{"compound": "Rb3NiO2", "space_group": "P41212", "method": "r2SCAN+rVV10", "largest spin moment on one atom [μB]": 0.843}
{"compound": "monoclinic Ba1 Se3 Si1", "space_group": "C2/m", "system": "(001) facet, 10.7 Å film", "method": "rev-vdW-DF2", "remark": "doubtful: it includes the strain energy of another functional's geometry", "surface energy [J/m²]": 0.25}